Computed values

compound, space group, theory, remark, result
C2ScW, R-3m, r²SCAN, -, single-crystal elastic constant C11 543 GPa; single-crystal elastic constant C12 124 GPa; single-crystal elastic constant C13 152 GPa; single-crystal elastic constant C33 492 GPa; single-crystal elastic constant C44 203 GPa; single-crystal elastic constant C14 36.0 GPa
C12H14Cl2N2O8, P-1, r²SCAN+rVV10, -, single-crystal elastic constant C11 26.0 GPa; single-crystal elastic constant C12 13.7 GPa; single-crystal elastic constant C13 11.7 GPa; single-crystal elastic constant C22 23.7 GPa; single-crystal elastic constant C23 7.4 GPa; single-crystal elastic constant C33 40.8 GPa
AlNi4Sc5, P4/mmm, r²SCAN, -, single-crystal elastic constant C11 166 GPa; single-crystal elastic constant C12 76.1 GPa; single-crystal elastic constant C13 85.0 GPa; single-crystal elastic constant C33 140 GPa; single-crystal elastic constant C44 55.9 GPa; single-crystal elastic constant C66 57.1 GPa
ErF7Pt, P2_1/c, r²SCAN, -, single-crystal elastic constant C46 -22.4 GPa
AuSe2Y3, Immm, r²SCAN+rVV10, -, single-crystal elastic constant C44 28.1 GPa; single-crystal elastic constant C55 63.4 GPa; single-crystal elastic constant C66 24.7 GPa
BiLa3N, P6_3/mmc, r²SCAN+rVV10, -, single-crystal elastic constant C11 97.1 GPa; single-crystal elastic constant C12 52.2 GPa; single-crystal elastic constant C13 30.1 GPa; single-crystal elastic constant C33 111 GPa; single-crystal elastic constant C44 29.7 GPa
Mn(HSO4)2·H2O, P2_1/c, r²SCAN+U+rVV10, -, single-crystal elastic constant C11 61.3 GPa; single-crystal elastic constant C12 11.7 GPa; single-crystal elastic constant C13 17.2 GPa; single-crystal elastic constant C22 59.0 GPa; single-crystal elastic constant C23 24.0 GPa; single-crystal elastic constant C33 41.1 GPa
Ba2GaPd6Sn, C2/m, r²SCAN, -, single-crystal elastic constant C46 -9.6 GPa
AgSeO3, C2/m, r²SCAN+rVV10, elastically unstable, single-crystal elastic constant C11 26.8 GPa; single-crystal elastic constant C12 23.8 GPa; single-crystal elastic constant C13 23.2 GPa; single-crystal elastic constant C22 84.5 GPa; single-crystal elastic constant C23 16.0 GPa; single-crystal elastic constant C33 38.9 GPa
Ba3In4Sn2, C2/m, r²SCAN, -, single-crystal elastic constant C46 -3.3 GPa
ordered W0.75Mo0.25, Cmmm, r²SCAN, -, single-crystal elastic constant C11 541 GPa; single-crystal elastic constant C12 195 GPa; single-crystal elastic constant C13 192 GPa; single-crystal elastic constant C22 507 GPa; single-crystal elastic constant C23 226 GPa; single-crystal elastic constant C33 506 GPa
La2NPRu, P4/nmm, r²SCAN, -, single-crystal elastic constant C11 194 GPa; single-crystal elastic constant C12 59.8 GPa; single-crystal elastic constant C13 73.6 GPa; single-crystal elastic constant C33 118 GPa; single-crystal elastic constant C44 45.6 GPa; single-crystal elastic constant C66 85.3 GPa